Calculated properties

GGA-PBEsol run on tetragonal BaMn2Bi2 (I4/mmm, no. 139), (101) slab, film 8.6 angstroms in thickness (remark: not the ground state) finished: theoretical band gap = 0.0 eV
GGA-PBEsol run on orthorhombic Zn6SSe5 (Pmm2, no. 25), iron at the zinc position (Fe_Zn) (site 3 of 4), 1 out of 24 finished: substitution energy = 1.7 eV
r²SCAN run on Y5Ir4Ni (P4/mmm) finished: density of states within about 0.2 eV of the Fermi level = 0.504 states/eV per atom
GGA-PBEsol run on sillimanite (Al2SiO5), iron at the aluminum position (Fe_Al) (6-fold site), 1 out of 8 finished: substitution energy = 5.2 eV